Simulation summary

Q: What does r2SCAN meta-GGA give for Sr2NiRuZn6 [R-3m]?
A: The K_0 is 68 GPa.